Ag5Al (P-62m); r²SCAN; volume: 17 Å³ per atom
Al2PAs (#160); PET-MAD-S 1.6+D3(BJ) (machine-learned potential); volume: 21 Å³ per atom
TaP2 (#2); GGA-PBEsol; volume: 16 Å³ per atom
Rb2NaCe3S6 (C2/m); r²SCAN; volume: 29 Å³ per atom
Al2Co2Ti (#139); EAM (force field) (remark: doubtful: it relaxed to a cell whose proportions differ from the given one's by over 8%); volume: 14 Å³ per atom
InGa2P3 (I-4m2); GGA-PBEsol; volume: 22 Å³ per atom
CdHf (#129); r²SCAN+SOC; volume: 21 Å³ per atom
TaNbMo6 (P4/mmm), +2% biaxial strain in the (100) plane; r²SCAN+SOC; volume: 16 Å³ per atom
GaPSSe3 (#1), biaxially strained by +1% in the (001) plane; GGA-PBEsol; volume: 25 Å³ per atom
V3Si2Ge4 (#5); r²SCAN-L; volume: 14 Å³ per atom
Zn3Ca2Sr (#123); WC; volume: 25 Å³ per atom
Al2RuNb (#123); DFT-LDA; volume: 14 Å³ per atom